Simulation summary

We ran HSE06 hybrid DFT on a Fe_Ni center in rhombohedral LaNi2Ga (R-3m) (on 1 of 16 sublattice sites) and found that its density of states within about 0.4 eV of the Fermi energy is 0.503 states/eV per atom. We ran TASK on TaW3S7Se (Pm) and found that its density of states within about 0.4 eV of the Fermi energy is 0.225 states/eV per atom. We ran DFT (PBEsol) on a Cl_Te center (next to 1 Pt and 2 V) in a sheet of PtV2Te6 (on 1 of 18 sublattice sites) and found that its density of states within about 0.4 eV of the Fermi energy is 0.575 states/eV per atom, its spin polarization near the Fermi level is -11.83 %, its total magnetization of the cell is 4.691 μ_B and its largest local magnetic moment (spin contribution) is 1.278 μ_B. When tetragonal LaRhPdSbAs (P4/nmm) is calculated with DFT (PBEsol), the density of states within about 0.4 eV of the Fermi energy is 0.439 states/eV per atom. We ran vdW-DF2 on Ba substituting for La in La2Pd4ZnAl3 (C222) (1 in 8) and found that its density of states within about 0.4 eV of the Fermi energy is 0.679 states/eV per atom. When a Cu_i^{0} center in monoclinic BaAg2IrF8 (P2/m) (supercell size: 36 atoms) is calculated with r2SCAN meta-GGA (remark: doubtful: the average over energy may be far from the value at the Fermi level itself, and can even change the other way), the density of states within about 0.4 eV of the Fermi energy is 0.304 states/eV per atom. We ran DFT (PBEsol) on Y2ScWHf3N8 (C2/m) and found that its density of states within about 0.4 eV of the Fermi energy is 0.290 states/eV per atom and its mixing energy relative to Sc3WHf3N8 and Y3WHf3N8 in the R-3m structure is 15.56 meV atom⁻¹. We ran HSE06 hybrid DFT on a V_Te^{0} center in tetragonal In2AlTe4 (I-42m) (supercell size: 28 atoms) and found that its density of states within about 0.4 eV of the Fermi energy is 0.212 states/eV per atom. We ran HSE06 hybrid DFT on orthorhombic Au3In2Sb (Cmcm) and found that its density of states within about 0.4 eV of the Fermi energy is 0.308 states/eV per atom. We ran optB88-vdW on a V_C^{0} center in hexagonal HfZrCGe (P-6m2) (supercell size: 32 atoms) and found that its density of states within about 0.4 eV of the Fermi energy is 0.445 states/eV per atom. When a V_Sb^{0} center (site 1 of 2) in tetragonal Sr8Sb5S (I-4) (supercell size: 28 atoms) is calculated with HSE06 hybrid DFT (remark: doubtful: the average over energy may be far from the value at the Fermi level itself, and can even change the other way), the density of states within about 0.4 eV of the Fermi energy is 0.100 states/eV per atom. We ran HSE06 hybrid DFT on monoclinic Ag5Te2Se (C2/c) and found that its density of states within about 0.4 eV of the Fermi energy is 0.320 states/eV per atom.